Simulation summary

* a-C:H with a hydrogen content of 36 at.% (simulation cell C96H54), one NO molecule, at one cell's lowest site, centred 2.64 Å from the nearest atom of the undisturbed glass, closest contact N to H 2.37 Å: PBE0-D3(BJ) on r²SCAN+rVV10 geometries (remark: not checked against measurements; the glass is a bond-switching model; the search can miss sites where the gas takes an electron or reacts) insertion energy (from the gas phase, negative when bound) -0.26 eV
* amorphous Al2O3 film surface with an areal OH density of 7.2/nm², reaction O-H* + MoCp2H2 → O-MoH2(C5H5)* + CpH (MoCp2H2 = bis(cyclopentadienyl)dihydridomolybdenum) at a full inhibitor layer of aniline (bound by aniline + OH* → C6H6N* + H2O; 4.5 per nm²), 1.11 nm² cell, gas at 10 Pa: transition-state theory on r²SCAN+rVV10 (remark: not checked against measurements; from a constrained structure, not a true saddle; one patch of a glass that a learned potential made; the final products' energy is unknown; the slab has a lower form; with estimated vibrations) base-10 logarithm of the per-site net rate in s⁻¹ at 150 °C, assuming no competing reactions -87.3, base-10 logarithm of the per-site net rate in s⁻¹ at 250 °C, assuming no competing reactions -70.8, base-10 logarithm of the per-site net rate in s⁻¹ at 350 °C, assuming no competing reactions -59.5
* the gas-phase dissociative ionization e⁻ + CHF2Br → CF2Br⁺ + H + 2 e⁻: B2GP-PLYP-D3(BJ)//ωB97X-D3(BJ) (remark: this method's mean absolute error is over its lab check's limit) reaction threshold energy from thermochemistry at 0 K 12.54 eV
* CuAu-I GaAlAs2, substitutional gold on the aluminum site, an ordered alloy: DD-RSH-CAM upper limit of the stable charge-state range 1 e, lower limit of the stable charge states -2 e
* interstitial O in amorphous In-Ga-Zn oxide (In:Ga:Zn = 1:2:1), at a site where it rests at charge 0 as a peroxide ion, with O bonded to Ga at 1.87 Å, Zn at 2.22 Å, and O bonded to Zn at 1.96 Å, In at 2.15 Å, Fermi level at the conduction band minimum, against ½O2: HISS (remark: a learned potential made the glass; not checked against measurements, and a related check on crystals missed; a single hole may be bound too weakly; one site in one model) E_f (q = -1) 0.48 eV
* amorphous Si2N2O, reaction Si-O + HF → Si-F + H-O of one molecule with one Si-O bond, at one 1.64 Å bond picked as typical, with the attacked Si bonded to 1 O and 3 N, and the leaving O to 2 Si at an angle of 114° to the bond: PBE0-D3(BJ) on r²SCAN+rVV10 geometries (remark: a learned potential made the glass) calculated band gap Eg at Γ of the pristine host (no molecule present) 4.96 eV, calculated reactant-state energy gap of the cell at the Gamma point (molecule alongside) 5.05 eV
* the reaction SiF(CH3)3* → Si(CH3)3* + F* on Mo(110): harmonic transition-state theory on RPBE//rev-vdW-DF2 (remark: the reactant is unbound in this method, so this means little) log10 of the forward rate coefficient in s⁻¹ at 200 °C -0.5, log10 of the forward rate coefficient in s⁻¹ at 300 °C 1.5, log10 of the forward rate coefficient in s⁻¹ at 400 °C 2.9
* methylated amorphous SiO2 as a model for SiOCH, with 2.8 Si–CH3 nm⁻² and 1.4 OH nm⁻², reaction O-H* + RuCp2 → O-Ru(C5H5)* + CpH (RuCp2 = bis(cyclopentadienyl)ruthenium) at a full inhibitor layer of bis(dimethylamino)dimethylsilane (bound by SiMe2(NMe2)2 + H* → SiC4H12N* + C2H7N; 0.7 per nm²), 1.45 nm² cell, gas at 10 Pa: transition-state theory on ωB97M-V//r²SCAN+rVV10 (remark: not checked against measurements; one patch of a glass that a learned potential made; the slab may have a lower form; with estimated vibrations) base-10 logarithm of the per-site net rate in s⁻¹ at 150 °C, assuming no competing reactions -26.1, base-10 logarithm of the per-site net rate in s⁻¹ at 250 °C, assuming no competing reactions -20.9, base-10 logarithm of the per-site net rate in s⁻¹ at 350 °C, assuming no competing reactions -17.5
* one Ir atom on free-standing monolayer 1H-TaS2 with one Ta vacancy, where it lands: rev-vdW-DF2 Bader charge of Ir 0.17 e, Hirshfeld moment on Ir 0.00 μ_B, net spin magnetization 0 μ_B, d_min(Ir–S) 2.27 Å, d_min(Ir–Ta) 2.89 Å
* single nitrogen atom on a pristine suspended single-layer 1H-WS2 membrane, at its deepest site: rev-vdW-DF2 on r²SCAN+rVV10 geometries (remark: a lower state that displaces an atom of the sheet isn't counted) total magnetic moment μ_tot (spin contribution) 1 μ_B
* an isolated pair of neutral La and Lu atoms, lowest electronic state found, head-on collision, by centre-of-mass energy: scalar-relativistic PBE0 (remark: not checked against measurements) apsis of the collision at 1 eV 2.132 Å, apsis of the collision at 3 eV 2.012 Å, apsis of the collision at 10 eV 1.797 Å, apsis of the collision at 30 eV 1.540 Å, apsis of the collision at 100 eV 1.250 Å, apsis of the collision at 300 eV 0.995 Å
* near-interface oxygen vacancy in a-HfO2/a-InGa3Zn2O8, 0.1 Å into the amorphous HfO2 from interface 2, at a site bonded to 2 Hf + 1 In + 1 Zn: DFT-HSE06 (remark: one site in one model; shallow levels aren't counted; the defect moves or rebonds away from this site; a lower structure may be missing) charge state stable throughout the band gap of amorphous InGa3Zn2O8 2 e
* zinc-blende SiGe [F-43m], Re on Si's site, an ordered alloy, net spin 2 μB at charge +1 and 1 μB at charge 0: HISS (remark: this method missed its lab check) E(+/0) - E_VBM 0.22 eV, donor ionization energy (+/0) 1.13 eV
* Al2Y [Fd-3m], 0.2 at.% excess Al: r²SCAN + dilute-defect thermodynamics (remark: this method missed its lab check on diffusion in compounds; a lower path may exist) Ea = E_f + Em for diffusion by the Y interstitial mechanism at 300 °C, effective value 7.81 eV
* one Au atom on suspended single-layer h-BN with a double vacancy, where it lands, in a periodic sheet of 70 atoms: HSE06+rVV10 on r²SCAN+rVV10 geometries E_HOMO vs. vacuum level on the side with the atom -6.22 eV, ε_LUMO relative to E_vac on the atom's side -5.08 eV
* bare W(110) surface, reaction MoCl5 → MoCl4* + Cl* at a full inhibitor layer of trimethylamine (bound by NMe3 → C3H8N* + ½ H2; 3.4 per nm²), less one molecule per cell,, 1.48 nm² cell: optB88-vdW//r²SCAN+rVV10 (remark: not checked against measurements; an unconfirmed saddle) saddle-point energy relative to the isolated reactants -4.20 eV, surface reaction barrier starting from the adsorbed state -0.08 eV, change in transition-state energy due to the inhibitor (inhibited − uninhibited, most favorable site on each) 1.79 eV
* O vacancy with added F near the interface of amorphous HfO2 on monolayer MoS2, 1.1 Å into the amorphous HfO2 from interface 1: HSE06+D3(BJ) (remark: one site in one model; the defect moves or rebonds away from this site; a lower structure may be missing; not checked against measurements) binding energy (positive if bound) relative to interstitial F 5.1 Å into the amorphous HfO2 (Fermi level at the VBM of monolayer MoS2) 1.93 eV, binding energy (positive if bound) relative to interstitial F 5.1 Å into the amorphous HfO2 (Fermi level at mid-gap of monolayer MoS2) 1.93 eV, binding energy (positive if bound) relative to interstitial F 5.1 Å into the amorphous HfO2 (Fermi level at the CBM of monolayer MoS2) 1.93 eV
* an isolated pair of neutral O and Fe atoms, lowest electronic state found, spin-unrestricted: scalar-relativistic LDA (remark: unlike r2SCAN's) net number of unpaired electrons at 0.45 Å 0.00, net number of unpaired electrons at 0.5 Å 0.00, net number of unpaired electrons at 0.6 Å 0.00, net number of unpaired electrons at 0.7 Å 0.00, net number of unpaired electrons at 0.8 Å 0.00, net number of unpaired electrons at 1.1 Å 0.00
* bare Ru(0001) surface, reaction MoCl5 → MoCl4* + Cl* (dissociative adsorption), 1.01 nm² cell: RPBE//r²SCAN+rVV10 (remark: r2SCAN+rVV10 missed its lab check on barriers) barrier height referenced to the adsorbed state 0.12 eV, energy of the transition state above the separated reactants -2.88 eV
* substitutional carbon impurity on a host site 0.7 Å below the stepped (211) face of rhodium, C relaxes off the site: rev-vdW-DF2 (remark: metastable, as a structure with a displaced host atom lies lower) vertical position of C above the clean surface's outermost atoms -2.04 Å, C off-centering distance 1.73 Å, closest carbon–rhodium contact distance 1.95 Å, Bader charge on C -0.46 e, maximum displacement of the host atoms 0.14 Å
* bare (100) face of TiN vs. amorphous SiO2 with 4.1 OH per nm², initial uptake of W(CO)6 with no inhibitor, precursor at 10 Pa: transition-state theory on optB88-vdW//r²SCAN+rVV10 (no better than guessing on published processes) (remark: r2SCAN+rVV10 missed its lab check on sticking probabilities; first steps on ideal surfaces, not a film's selectivity; one patch of a glass that a learned potential made; the limits are for a further step that takes 1 s or no time; the slab has a lower form; this approach missed its lab check on selectivity) lower bound on log10 of the TiN(100):SiO2 uptake-rate ratio at 150 °C 6.9, lower bound on log10 of the TiN(100):SiO2 uptake-rate ratio at 250 °C 2.9, lower bound on log10 of the TiN(100):SiO2 uptake-rate ratio at 350 °C 0.1, upper end of the estimated range of log10 of the TiN(100)-to-SiO2 uptake rate ratio at 150 °C 9.5, upper end of the estimated range of log10 of the TiN(100)-to-SiO2 uptake rate ratio at 250 °C 8.5, upper end of the estimated range of log10 of the TiN(100)-to-SiO2 uptake rate ratio at 350 °C 7.8
* gaseous WCp2H2, name: bis(cyclopentadienyl)dihydridotungsten: ωB97M-V//ωB97X-D3(BJ) W(5d) character of the hole left by vertical ionisation 75 %, C(2p) character of the hole left by vertical ionisation 22 %, rms radius of the orbital vacated by ionization without geometry relaxation 1.7 Å
* heavily doped InP (F-43m) with 3.12% substitution of In by Mg ([Mg] = 6.1×10²⁰ cm⁻³), periodic array of neutral dopants, at the undoped r2SCAN+rVV10 lattice: DFT-r2SCAN (remark: the same calculation in HSE06 missed its lab check) spin-orbit correction to the optical mass of the rigid-band host at equal hole concentration 7 %
* SiCl4/m-ZrO2(-111) adsorption system, fluorinated surface with 18.0 fluorine atoms/nm², coverage 0.75 per nm², intact: RPA@PBEsol//r²SCAN+rVV10 (remark: not checked against measurements; the surface is metastable, as it has a lower form) E_slab+ads − E_slab − E_ads,free -0.34 eV
* O in place of one Ti atom 0.2 Å below the Si/Ti-terminated Ti5Si3(0001) surface, O relaxes off the site: r²SCAN+rVV10 on rescaled rev-vdW-DF2 geometries (remark: the same calculation in rev-vdW-DF2 missed its lab check on pure metals; the slab may have a lower magnetic state; reference state: metastable, as the impurity lies lower away from the site) E_seg (vs. equivalent site 5.1 Å deep, negative when this site is preferred) -1.78 eV
* Ir(111), with a quarter layer of O in fcc hollows (2×2), O atom (in C2F3O2; bonded to C, and to Ir of the surface; one of 2 alike) of reacted CF3COOH (split into C2F3O2 (on Ir) and H (on O)), coverage 0.98 per nm²: RPBE ΔSCF on r²SCAN+rVV10 geometries (remark: not checked against measurements; other products may be lower) ΔBE(O 1s) vs. O bonded to C in CF3COOH(g) (adsorbate-free surface work function Φ added) -2.05 eV
* SiMe2(NMe2)2 adsorbed on hydroxylated bixbyite Y2O3(111), with 3.1 bridging OH per nm², coverage 0.52 per nm², intact: ωB97M-V//r²SCAN+rVV10 (remark: not checked against measurements) E_slab+ads − E_slab − E_ads,free -1.17 eV
* bare Cu(111) surface, reaction HfCp(NMe2)3 → C11H22HfN3* + H* (by C-H scission; HfCp(NMe2)3 = (cyclopentadienyl)tris(dimethylamido)hafnium) at a full inhibitor layer of hexafluoroacetylacetone (enol) (bound by Hhfac → C5HO2F6* + ½ H2; 2.7 per nm²), less one molecule per cell,, 1.48 nm² cell, gas at 10 Pa: transition-state theory on rev-vdW-DF2//r²SCAN+rVV10 (remark: not checked against measurements; an unconfirmed saddle; the inhibitors move aside, over an unknown barrier; with estimated vibrations) activation energy for reaction out of the adsorbed state from the Arrhenius equation at 250 °C 0.42 eV, log10 of the surface reaction rate constant relative to the adsorbed state, k in s⁻¹, T = 250 °C 8.7, base-10 logarithm of the reactive sticking coefficient, 250 °C -2.7
* the reaction SiI4* → SiI3* + I* on Si-terminated tetragonal MoSi2(112) precovered with 7.3 Si per nm², 1.24 nm² cell: harmonic transition-state theory on RPBE//rev-vdW-DF2 (remark: the surface itself rearranges; the layer rearranges into a lower form than its reference; the search may have missed a lower arrangement of the layer) log₁₀(k_−1/s⁻¹), reverse step, per site with θ = 1 for each reacting adsorbate, T = 300 °C -2.5
* self-trapped holes (a peroxide at charge +2) in amorphous InGaZnO4, on atoms within a few Å of an O site at the top of the valence band, originally bonded to Zn at 1.97 Å, Ga at 1.99 Å, In at 2.13 Å, Zn at 2.16 Å, Fermi level at the conduction band minimum, against the perfect film: HSE06 (relaxed in HSE06) (remark: a learned potential made the glass; not checked against measurements, and a related check on crystals missed; one site in one model) E_f (q = +2) 3.21 eV, E_f (q = +1) 2.07 eV
* a Si dangling bond (backed by three O) near the interface of SiO2 on the polar faces of 4H-SiC, 4.6 Å into the amorphous SiO2 from interface 1, the Si face, (0001), of 4H-SiC against SiO2, total charge 0, reaction: Si-H + NH3 → Si-NH2 + H2: HISS (remark: one path at one site in one model; an end point may not be fully relaxed; not checked against measurements) ΔE of the final state (reference: passivated site alone at q = 0 and free NH3) -0.32 eV
* ruthenium aluminide (RuAl) [No. 221], substitutional tantalum on the ruthenium site: PBEsol on r²SCAN geometries (remark: not checked against measurements) solution energy of Ta relative to bulk Ta and bulk Ru 0.69 eV